Calculated properties

crystal	space group	case	functional	remark	calculated largest spacing between adjacent energy levels near the Fermi level [eV]	calculated HOMO-LUMO gap [eV]	measured
AlIn₂ScO₆	C2/m	-	EV93	-	2.079	2.079	-
4H-ZnS	P63mc	-	DD-r²SCANH+SOC	-	3.985	3.985	band gap 3.85 eV (4H)
SrPb3Ti4O12	Amm2	Sb substituting for Pb (site 1 of 3), 1 in 6	PBEsol	doubtful: the moment doesn't fit the electron count, so bands are partly filled on this k-mesh	1.918	0.000	-
Zn₆S₃SeTe₂	Cm	neutral V_Zn (site 6 of 6), 24-atom supercell	LAK	-	1.869	0.000	-